We ran r²SCAN+rVV10 on YAuTe2 (space group R3m) and found that its energy spacing of the two uppermost valence bands is 0.12 eV.

We ran r²SCAN+rVV10 on Tl3Y2BiS6 (space group C2/m) and found that its mean atoms-in-molecules (AIM) charge on Tl is 0.61 e, its mean atoms-in-molecules (AIM) charge on Y is 2.02 e, its mean atoms-in-molecules (AIM) charge on Bi is 1.37 e and its mean atoms-in-molecules (AIM) charge on S is -1.21 e.

We ran HSE06 on Tl2U2ZrSe6 (space group C2/m) and found that its computed direct gap E_g^dir is 0.63 eV.

When LaTa3O9 (space group Pnma) is calculated with GW (G0W0 from r²SCAN), the computed band-gap energy is 4.60 eV. Experimentally, LaTa3O9 (perovskite) has a band gap of 3.87 eV.

When Zn3B7O13F boracite is calculated with r²SCAN, the ΔH_f is -2.42 eV/atom.

We ran r²SCAN on CsNaH2 (space group P4/nmm) and found that its modulus of rigidity is 7.0 GPa, its Young's modulus is 18.0 GPa, its Poisson's ratio (μ) is 0.29, its density is 2.91 g/cm³, its B is 14.0 GPa and its universal elastic anisotropy index is 6.9.

We ran r²SCAN on TiTaWRu (space group P4mm) and found that its ΔH_f is -0.37 eV/atom.

When Ca2IrZn6 (space group P-3m1) is calculated with r²SCAN, the small-sphere absorption in water over the 400–700 nm range is 17 μm²/μm³ and the small-sphere absorption in water over the 700–1350 nm range is 4.2 μm²/μm³.

We ran r²SCAN on LaPd5As2 (space group Immm) and found that its small-sphere absorption in water over the 400–700 nm range is 19 μm²/μm³ and its small-sphere absorption in water over the 700–1350 nm range is 6.9 μm²/μm³.

We ran r²SCAN on Pt3Si (space group C2/m) (remark: metallic, and in good metals electrons carry most of the heat) and found that its electronic part of the thermal conductivity at 300 K derived from the electrical resistivity via the W–F law is 26 W/mK, its B/G is 3.48, its v_l is 4.21 km/s, its sound velocity v_T (shear mode) is 1.92 km/s, its average sound velocity is 2.16 km/s, its T_D is 262 K and its minimum lattice thermal conductivity κ_min is 0.74 W/mK.

We ran r²SCAN+U on SrCa2CrF8 (space group Pmmm) and found that its mean atomic volume is 13.7 A^3/atom.

We ran r²SCAN on YCoGa3Ge (space group I4mm) and found that its interband imaginary permittivity ε″ at 0.5 eV is 53, its interband imaginary permittivity ε″ at 0.75 eV is 45, its interband imaginary permittivity ε″ at 1 eV is 28, its interband imaginary permittivity ε″ at 1.25 eV is 27, its interband imaginary permittivity ε″ at 1.5 eV is 30 and its interband imaginary permittivity ε″ at 2 eV is 28.